A S-on-O substitution in BaLaO (space group P4/nmm) (site fraction 1/8) was studied in HSE06 hybrid DFT, where its density of states within about 0.4 eV of the Fermi level equals 0.935 states/eV per atom. Within r2SCAN meta-GGA, Au$_{6}$InSn$_{3}$ (space group Cmc2$_{1}$) is found to have a density of states within about 0.4 eV of the Fermi level of 0.354 states/eV per atom. A neutral C interstitial in BaFe$_{2}$Al$_{9}$ (space group P6/mmm) (cell size N$_{atoms}$ = 24) was studied in HSE06 hybrid DFT, where its density of states within about 0.4 eV of the Fermi level equals 0.248 states/eV per atom. A neutral Al-on-Y antisite in YCu3Al2 (space group Cmcm) (24-atom cell) was studied in DFT-LDA, where its density of states within about 0.4 eV of the Fermi level equals 0.440 states/eV per atom. Within DFT (PBEsol), a neutral Ti vacancy in TiCo3Al2 (space group Cmmm) (36-atom cell) is found to have a density of states within about 0.4 eV of the Fermi level of 0.568 states/eV per atom, a net spin moment of the cell of 0.000 μB and a largest spin moment on one atom of 0.000 μB. A neutral C vacancy (site 1 of 2) in Zr8C3N2 (space group C2/m) (26-atom cell) was studied in DFT (PBEsol), where its density of states within about 0.4 eV of the Fermi level equals 0.510 states/eV per atom. A Ni-on-Au substitution in Sr$_{5}$Au$_{2}$Ag (space group Fmmm) (site fraction 1/8) was studied in r2SCAN meta-GGA, where its density of states within about 0.4 eV of the Fermi level equals 0.621 states/eV per atom. Within rVV10, NbRuCo$_{4}$ (space group F-43m) is found to have a density of states within about 0.4 eV of the Fermi level of 1.377 states/eV per atom, a spin polarisation near the Fermi level of -36.50 % and a largest spin moment on one atom of 1.310 μB. A neutral H interstitial in Nb$_{3}$N$_{2}$ (space group R-3c) (cell size N$_{atoms}$ = 40) was studied in DFT (PBEsol), where its density of states within about 0.4 eV of the Fermi level equals 0.460 states/eV per atom. Within AM05, Pb substituting for Ge in Ti5Ge3 (space group P63/mcm) (1 in 12) is found to have a density of states within about 0.4 eV of the Fermi level of 0.783 states/eV per atom. Within rVV10, Sn$_{5}$Ge$_{3}$Te$_{4}$ (space group Cm) is found to have a density of states within about 0.4 eV of the Fermi level of 0.267 states/eV per atom, a shear modulus (Hill average) of 14.41 GPa, a Young's modulus (Hill average) of 37.67 GPa, a highest zone-centre vibration of the computed cell of 202.2 cm⁻¹, an energy of mixing from Sn2Te and Ge2Te in the Cmcm structure of 43.67 meV/atom and a Poisson's ratio (Hill average) of 0.306. BaZn$_{3}$Ga$_{4}$ (space group P4/mmm) was studied in r2SCAN meta-GGA (remark: doubtful), where its density of states within about 0.4 eV of the Fermi level equals 0.352 states/eV per atom.